Q: What does DFT-PBEsol give for a freestanding 3.05-nm-thick (110)-oriented thin film of Pt (space group Fm-3m) (22 monolayers, 300 K, transport along [1-10], projected onto atomic spheres)?
A: The percentage of ballistic conductance due to states more than 75% localized within 5 Å of the surface is 4 %.

Task: estimate the DFT (r2SCAN) result for a freestanding 3.1-nm-thick (111)-oriented thin film of Cu (space group Fm-3m) (15 atomic layers thick, top surface covered by an ordered nitrogen overlayer at 9 atoms nm⁻², T = 300 K, current ∥ [10-1], from atomic-sphere projections) (remark: the adsorbed layer is unstable against desorbing as molecules).
Answer: percentage of ballistic conductance due to states more than 75% localized within 5 Å of the surface 1 %

Q: What does DFT (r2SCAN) give for a free-standing 3.08 nm thick (100) film of Ir (space group Fm-3m) (16 atomic layers, 300 K, current along [011], by projection on atomic spheres)?
A: The percentage of ballistic conductance due to states more than 75% localized within 5 Å of the surface is 3 %.

Q: What does DFT (r2SCAN) give for a free-standing 2.99 nm thick (0001) film of Ru (space group P63/mmc) (14 atomic layers, with 7.9 O atoms/nm² adsorbed in an ordered layer on the top face, 300 K, current along [11-20], by projection on atomic spheres) (remark: a slightly lower magnetic state may exist)?
A: The percentage of ballistic conductance due to states more than 75% localized within 5 Å of the surface is 3 %.

Q: What does DFT (r2SCAN) give for a freestanding 4.01-nm-thick (110)-oriented thin film of Mo (space group Im-3m) (18 monolayers, 300 K, transport along [1-1-1], projected onto atomic spheres)?
A: The percentage of ballistic conductance due to states more than 75% localized within 5 Å of the surface is 13 %.

Q: What does DFT (r2SCAN) give for a freestanding 3.98-nm-thick (0001)-oriented thin film of MoP (space group P-6m2) (25-atomic-layer slab, Mo termination on both surfaces, 300 K, current ∥ [11-20], atomic-sphere projection)?
A: The percentage of ballistic conductance due to states more than 75% localized within 5 Å of the surface is 11 %.

Q: What does DFT (r2SCAN) give for a freestanding 2.95-nm-thick (110)-oriented thin film of RuAl (space group Pm-3m) (14 atomic layers thick, top surface covered by an ordered hydrogen overlayer at 7.9 atoms nm⁻², T = 300 K, current ∥ [001], from atomic-sphere projections) (remark: a slightly lower magnetic state may exist)?
A: The percentage of ballistic conductance due to states more than 75% localized within 5 Å of the surface is 1 %.

Q: What does DFT (r2SCAN) give for a freestanding 3.13-nm-thick (001)-oriented thin film of MoSi2 (space group I4/mmm) (24-atomic-layer slab, Si-terminated on both sides, unrelaxed spacing of 1.29 Å to the subsurface Mo layer, T = 300 K, transport along [010], projected onto atomic spheres)?
A: The percentage of ballistic conductance due to states more than 75% localized within 5 Å of the surface is 38 %.